Crystal & Space group & System & experiment & Theory & Remark & Calculated band-gap energy [eV] \\
\hline
CsNaS & Pnma & - & - & HSE06 & - & 3.56 \\
LiRuRhSb & P4/nmm, no. 129 & - & - & r2SCAN & - & 0.00 \\
Ag2MnCl4 & Fd-3m & - & - & r2SCAN+U+rVV10 & - & 2.69 \\
NaSbSe2 & C2/c, no. 15 & - & NaSbSe2 (Fm-3m): band gap 1.3 eV (298 K, approximate) & HSE06 & - & 1.06 \\
Sc3NbH8 & Pm-3m, no. 221 & - & - & HSE06 & - & 0.00 \\
MoO(OH) & P2_1, no. 4 & - & - & HSE06 & - & 2.56 \\
LiSrSb & Pnma, no. 62 & - & - & HSE06 & - & 1.20 \\
BaPbF6 & R-3, no. 148 & - & - & r2SCAN+rVV10 & - & 3.98 \\
ZnSc2Te4 & Fd-3m & - & - & HSE06 & - & 0.19 \\
Sr3MoO6 & R-3, no. 148 & - & - & PBEsol & - & 2.59 \\
La2SnTe3 & P-4m2 & - & - & HSE06 & - & 0.23 \\
Cd4Te3Se & I-42m, no. 121 & - & - & HSE06 & - & 1.42 \\
KOsO3 & R-3 & - & - & r2SCAN+rVV10 & - & 0.85 \\
BiIrS & Pca2_1, no. 29 & - & - & HSE06 & - & 1.20 \\
WOI3 & P42/mnm & - & - & r2SCAN+rVV10 & - & 0.52 \\
KGdSiS4 & P2_1, no. 4 & - & - & r2SCAN & - & 2.96 \\
Sb2As2Te3 & R-3m & - & - & r2SCAN+rVV10 & - & 0.00 \\
Pb2O3 & P21/c & - & - & HSE06 & - & 2.00 \\
BiCu2BS4 & I-42m, no. 121 & - & - & HSE06 & - & 0.43 \\
VSe4 & C2/c, no. 15 & - & - & HSE06 & - & 1.79 \\
MnPdO2 & C2/m, no. 12 & - & - & r2SCAN & - & 0.00 \\
ScPtAl & Pnma, no. 62 & - & - & PBE & - & 0.00 \\
TlTaO3 & R3m, no. 160 & - & - & HSE06 & - & 2.19 \\
Tl3SbS4 & P-1, no. 2 & - & - & HSE06 & - & 2.20 \\
GeC4F4 & P2_12_12, no. 18 & - & - & HSE06 & - & 0.00 \\
NaBeH3 & P2_1, no. 4 & - & - & HSE06 & - & 6.06 \\
NdAu2In & Cmcm, no. 63 & no spin & - & PBE & 4f levels left out & 0.00 \\
ThPdSn & F-43m & - & - & HSE06 & - & 0.54 \\
BaLaTi2O6 & Fm-3m, no. 225 & - & - & r2SCAN & - & 0.00 \\
Ga2S3 & R3m, no. 160 & - & Ga2S3 (Cc): band gap 3.2 eV & r2SCAN & - & 2.08 \\
Ca(BH4)2 & P4_2/m, no. 84 & - & - & r2SCAN+rVV10 & - & 5.66 \\
Th5Pt2In4 & Pbam, no. 55 & - & - & PBEsol & - & 0.00 \\